ordered Sn0.4Si0.6 in Imm2, under 4.5 GPa by rMS-RPBEl -> D(E) averaged from about 0.2 eV below to about 0.2 eV above EF 0.065 states/eV per atom
Sc2Ni2Si in Immm by optB88-vdW -> D(E) averaged from about 0.2 eV below to about 0.2 eV above EF 0.823 states/eV per atom
ZrTiRh in P4/nmm by SCAN -> D(E) averaged from about 0.2 eV below to about 0.2 eV above EF 0.641 states/eV per atom
W7Cu in C2/m, in the W7Ag lattice by r2SCAN+SOC -> D(E) averaged from about 0.2 eV below to about 0.2 eV above EF 0.369 states/eV per atom
Ti8Hg in I4/mmm by r2SCAN+SOC -> D(E) averaged from about 0.2 eV below to about 0.2 eV above EF 1.218 states/eV per atom
MgCoNi2C in P4/mmm by r2SCAN -> D(E) averaged from about 0.2 eV below to about 0.2 eV above EF 0.634 states/eV per atom, VRH shear modulus G 89.32 GPa, VRH Young's modulus 232.9 GPa, C11 340.0 GPa, C12 121.8 GPa, C13 109.6 GPa
ordered Ga1.5Al0.5NSb in P3m1 by r2SCAN -> D(E) averaged from about 0.2 eV below to about 0.2 eV above EF 0.220 states/eV per atom
CdY3N in Pm-3m by TM -> D(E) averaged from about 0.2 eV below to about 0.2 eV above EF 0.869 states/eV per atom
Ti5W4 in P-3m1, on the lattice of V5W4 by PBEsol -> D(E) averaged from about 0.2 eV below to about 0.2 eV above EF 1.317 states/eV per atom
ZrTaSi in I4/mmm by r2SCAN -> D(E) averaged from about 0.2 eV below to about 0.2 eV above EF 0.471 states/eV per atom, Drude plasma energy ħω_p averaged over directions 4.206 eV, Drude plasma frequency for light polarized in the basal plane 4.544 eV, free-carrier plasma energy in the c direction 3.431 eV, orientationally averaged ρλ figure of merit 15.85 10⁻¹⁶ Ω m², ab-plane ρ × λ 14.23 10⁻¹⁶ Ω m²
NbW in Fd-3m, uniaxial strain ε = -3% along [001] by PBEsol -> D(E) averaged from about 0.2 eV below to about 0.2 eV above EF 0.614 states/eV per atom, avg. Fermi velocity vF 7.671 10⁵ m/s, energy difference ΔE with respect to the unstrained lattice 15.70 meV per atom, σ_uniaxial (tensile > 0) -10.27 GPa
ZrTi2Te6 in P-31m by HSE06 -> D(E) averaged from about 0.2 eV below to about 0.2 eV above EF 0.261 states/eV per atom
Ag2NiGeS4 in I-4 by TM -> D(E) averaged from about 0.2 eV below to about 0.2 eV above EF 0.468 states/eV per atom, degree of spin polarisation around EF -90.91 %, highest spin magnetic moment among all atomic sites 1.158 Bohr magnetons
MoSTe in C2/m by r2SCAN -> D(E) averaged from about 0.2 eV below to about 0.2 eV above EF 0.333 states/eV per atom
MoPt3Al2 in P4/mmm by PBEsol -> D(E) averaged from about 0.2 eV below to about 0.2 eV above EF 0.502 states/eV per atom, VRH shear modulus G 89.26 GPa, VRH Young's modulus 237.9 GPa, C11 395.8 GPa, C12 109.2 GPa, C13 200.4 GPa
Ca2ScWS3O3 in P1 by PBEsol (remark: doubtful: a missing or small moment may come from starting with too little spin, or none) -> D(E) averaged from about 0.2 eV below to about 0.2 eV above EF 0.303 states/eV per atom
Co2AgSi2 in P4/mbm, in the Co2CuSi2 lattice by HSE06 -> D(E) averaged from about 0.2 eV below to about 0.2 eV above EF 0.196 states/eV per atom
Ga2At3 in I4_1/amd, biaxially strained by +1.5% in the (110) plane by r2SCAN (remark: doubtful) -> D(E) averaged from about 0.2 eV below to about 0.2 eV above EF 0.133 states/eV per atom
Se in C2/m by vdW-DF2 -> D(E) averaged from about 0.2 eV below to about 0.2 eV above EF 0.711 states/eV per atom, avg. Fermi velocity vF 5.246 10⁵ m/s
Ba2IrO4 in I4/mmm by HSE06 -> D(E) averaged from about 0.2 eV below to about 0.2 eV above EF 0.394 states/eV per atom
Ge3C in P-3m1, on the lattice of Si3C by HSE06 -> D(E) averaged from about 0.2 eV below to about 0.2 eV above EF 0.132 states/eV per atom
Ti4InC2Se in P-6m2 by AM05 -> D(E) averaged from about 0.2 eV below to about 0.2 eV above EF 0.269 states/eV per atom
Ti2Nb2VN5 in P3m1 by HISS -> D(E) averaged from about 0.2 eV below to about 0.2 eV above EF 0.370 states/eV per atom
LaYPtCu in Amm2, in the LaYPtPd lattice by r2SCAN+SOC -> D(E) averaged from about 0.2 eV below to about 0.2 eV above EF 0.740 states/eV per atom, avg. Fermi velocity vF 3.906 10⁵ m/s
Ba3SnO4 in I4/mmm by AM05 -> D(E) averaged from about 0.2 eV below to about 0.2 eV above EF 0.263 states/eV per atom
MoP in P-6m2, biaxially strained by -2% in the (11-20) plane by r2SCAN+rVV10 -> D(E) averaged from about 0.2 eV below to about 0.2 eV above EF 0.380 states/eV per atom, avg. Fermi velocity vF 6.315 10⁵ m/s, Drude plasma energy ħω_p averaged over directions 5.598 eV, orientationally averaged ρλ figure of merit 11.05 10⁻¹⁶ Ω m², energy difference ΔE with respect to the unstrained lattice 17.81 meV per atom, average in-plane stress (σxx + σyy)/2 (tensile > 0) -10.12 GPa
TiNiAl2 in P4/mmm by HSE06 -> D(E) averaged from about 0.2 eV below to about 0.2 eV above EF 0.378 states/eV per atom, avg. Fermi velocity vF 6.377 10⁵ m/s
PtTe2 in P-3m1, uniaxial strain ε = +1% along [11-20] by PBEsol -> D(E) averaged from about 0.2 eV below to about 0.2 eV above EF 0.414 states/eV per atom, avg. Fermi velocity vF 5.795 10⁵ m/s, energy difference ΔE with respect to the unstrained lattice 0.849 meV per atom, σ_uniaxial (tensile > 0) 1.206 GPa
TiAu2Zn in Fm-3m by WC -> D(E) averaged from about 0.2 eV below to about 0.2 eV above EF 0.546 states/eV per atom, avg. Fermi velocity vF 4.787 10⁵ m/s
infinite-layer CaCuO2 by MS2 -> D(E) averaged from about 0.2 eV below to about 0.2 eV above EF 0.172 states/eV per atom, avg. Fermi velocity vF 6.861 10⁵ m/s
Sc4PSe3 in Pm-3m by PBEsol (remark: doubtful) -> D(E) averaged from about 0.2 eV below to about 0.2 eV above EF 0.469 states/eV per atom
YSi2 in C2/m by HSE06 -> D(E) averaged from about 0.2 eV below to about 0.2 eV above EF 0.280 states/eV per atom